Simulation summary

Y6N5F, (010) film, about 10 Å thick ({110} on the underlying cubic axes), with In for the outermost Y by r2SCAN → work function 4.3 eV